{"formula": "YIrSn", "sg": "P-62m", "xc": "r2SCAN", "states at Fermi level with spin-orbit coupling [per eV per atom]": 0.64}
{"formula": "tetragonal La2RuOsP2O2", "sg": "P-4m2, tetragonal", "xc": "r2SCAN", "states at Fermi level with spin-orbit coupling [per eV per atom]": 0.21, "cohesive energy with spin-orbit coupling [eV/atom]": 6.43}
{"formula": "orthorhombic Ti-Pt-Ga compound Ti6PtGa5", "sg": "Immm, orthorhombic", "xc": "r2SCAN", "states at Fermi level with spin-orbit coupling [per eV per atom]": 0.60}
{"formula": "Ba2CuTaS6", "sg": "P-3m1", "xc": "r2SCAN", "states at Fermi level with spin-orbit coupling [per eV per atom]": 0.29}
{"formula": "trigonal cesium mercury cadmium bromide Cs3Hg2CdBr9", "sg": "P-3m1, trigonal", "xc": "r2SCAN+rVV10", "states at Fermi level with spin-orbit coupling [per eV per atom]": 0.04}
{"formula": "La4Ru2Sn", "sg": "Cc", "xc": "r2SCAN", "states at Fermi level with spin-orbit coupling [per eV per atom]": 0.33}
{"formula": "tetragonal Ti2FePdPt2Al2", "sg": "P-4m2, tetragonal", "xc": "r2SCAN", "states at Fermi level with spin-orbit coupling [per eV per atom]": 0.49}
{"formula": "LaIrZn", "sg": "Pnma", "xc": "r2SCAN", "states at Fermi level with spin-orbit coupling [per eV per atom]": 0.47, "cohesive energy with spin-orbit coupling [eV/atom]": 4.55}
{"formula": "monoclinic La-Ru-Sn compound La3RuSn", "sg": "Pm, monoclinic", "xc": "r2SCAN", "states at Fermi level with spin-orbit coupling [per eV per atom]": 0.66}
{"formula": "tetragonal Ti-Pt-Zn-Ga compound TiPt4Zn2Ga", "sg": "P4/mmm, tetragonal", "xc": "r2SCAN", "states at Fermi level with spin-orbit coupling [per eV per atom]": 0.33}
{"formula": "triclinic Co-Pd-Pt compound Co2Pd2Pt5", "sg": "P-1, triclinic", "xc": "r2SCAN", "states at Fermi level with spin-orbit coupling [per eV per atom]": 0.90}
{"formula": "EuOsRhSi2", "sg": "I-4m2", "xc": "r2SCAN", "states at Fermi level with spin-orbit coupling [per eV per atom]": 0.71}
{"formula": "monoclinic Cu-Au-Sn compound Cu2Au8Sn", "sg": "C2/m, monoclinic", "xc": "r2SCAN", "states at Fermi level with spin-orbit coupling [per eV per atom]": 0.27}
{"formula": "LaIrGe", "sg": "Pnma", "xc": "r2SCAN", "states at Fermi level with spin-orbit coupling [per eV per atom]": 0.53}
{"formula": "tetragonal magnesium tungsten cobalt boride Mg2WCo5B2", "sg": "P4/mbm, tetragonal", "xc": "r2SCAN", "states at Fermi level with spin-orbit coupling [per eV per atom]": 0.46, "cohesive energy with spin-orbit coupling [eV/atom]": 4.72}
{"formula": "rhombohedral platinum gold telluride Pt3Au3Te8", "sg": "R-3m, rhombohedral", "xc": "r2SCAN+rVV10", "states at Fermi level with spin-orbit coupling [per eV per atom]": 0.49}
{"formula": "tetragonal Sr-Rh-Ir-Sn compound SrRhIrSn2", "sg": "P4/nmm, tetragonal", "xc": "r2SCAN", "states at Fermi level with spin-orbit coupling [per eV per atom]": 0.48}
{"formula": "Ba8Au5F", "sg": "I-4", "xc": "r2SCAN", "states at Fermi level with spin-orbit coupling [per eV per atom]": 0.69}
{"formula": "monoclinic Au-In-Sn compound Au2InSn", "sg": "Pm, monoclinic", "xc": "r2SCAN", "states at Fermi level with spin-orbit coupling [per eV per atom]": 0.34}
{"formula": "hexagonal Sc-Pt-Au compound Sc3Pt2Au3", "sg": "P-62m, hexagonal", "xc": "r2SCAN", "states at Fermi level with spin-orbit coupling [per eV per atom]": 0.66}
{"formula": "Ir5CuAl4", "sg": "P4/mmm", "xc": "r2SCAN", "states at Fermi level with spin-orbit coupling [per eV per atom]": 0.25, "cohesive energy with spin-orbit coupling [eV/atom]": 5.81}
{"formula": "RhPt3Sn4", "sg": "P2/m", "xc": "r2SCAN", "states at Fermi level with spin-orbit coupling [per eV per atom]": 0.40}
{"formula": "ThNi2", "sg": "P6/mmm", "xc": "r2SCAN", "states at Fermi level with spin-orbit coupling [per eV per atom]": 1.10}
{"formula": "NiRh2Ir3", "sg": "C2/c", "xc": "r2SCAN", "states at Fermi level with spin-orbit coupling [per eV per atom]": 1.15, "cohesive energy with spin-orbit coupling [eV/atom]": 5.71}